We ran optPBE-vdW on the Sr6PtBi2 (10-10) surface in P-62m (7.6 Å thick) (remark: doubtful: it includes the strain energy of another functional's geometry) and found that its surface energy per unit area is 0.50 J m⁻². When the Cd4S3Te (0 1 0) surface in Cm (8.5 Å thick) is calculated with r2SCAN, the surface energy per unit area is 0.31 J m⁻².